Simulation summary

When a substrate-free Hf$_{0.5}$Zr$_{0.5}$O$_2$ film with a thickness of 6 cation layers, cut parallel to the (100) plane of the polar Pca21 crystal (P$_s$ along c, interleaved Hf and Zr atomic layers, double-sided H$_2$O adsorption, 4 per side per 26 Å² cell) is calculated with HSE06 on r2SCAN+rVV10 geometries (remark: the same calculation in r2SCAN+rVV10 missed its lab check; the bare film is only metastable), the average adsorption energy E$_{ads}$ per H$_2$O molecule, referenced to the clean slab (negative if favourable) is -0.861 eV.